Calculated properties

1. α-cristobalite SiO2(101) slab with 4.9 single Si–OH groups per square nanometer of surface, reaction O-Si(OEt)3* + O → O-Si(OEt)2(OCHMe)* + OH (hydrogen abstraction by a radical; following O-H* + Si(OEt)4 → O-Si(OEt)3* + EtOH; the grafted Si is bonded to one O of the surface), simulation cell of area 1.63 nm²: r2SCAN+rVV10 computed thin-slab band gap including surface states before the reaction 6.05 eV, computed thin-slab band gap including surface states after the reaction and removal of any gaseous product 3.13 eV